r2SCAN+rVV10 predicts that Mo/Al(110) (single adatom) has an adatom–Al bond length (shortest) at the lowest-barrier diffusion transition state of 2.46 Å, an elevation above the unadsorbed surface's outermost atom at the activated state of the easiest hop of 0.57 Å and a magnitude of the Hirshfeld atomic spin population N↑ − N↓ of the adatom at the easiest hop's saddle point of 0.51 μ_B.
r2SCAN+rVV10 predicts that a single W adatom on one pseudomorphic layer of Al grown on Ru(0001) (remark: functionals disagree on its spin; the added element's arrangement is assumed) has an adatom–Al bond length (shortest) at the lowest-barrier diffusion transition state of 2.42 Å, an elevation above the unadsorbed surface's outermost atom at the activated state of the easiest hop of 1.88 Å and a magnitude of the Hirshfeld atomic spin population N↑ − N↓ of the adatom at the easiest hop's saddle point of 2.51 μ_B.
r2SCAN+rVV10 predicts that an isolated Ru adatom on Cu(100) with 25% Al in the top layer (remark: the added element's arrangement is assumed) has a shortest adatom–Al bond length at the global-minimum site of 2.42 Å, a height h at the preferred adsorption site, above the top atom of the clean surface of 1.59 Å, a Bader charge in the ground-state adsorption site of -0.56 e and an absolute Hirshfeld spin moment of the adatom at its most stable site of 1.96 μ_B.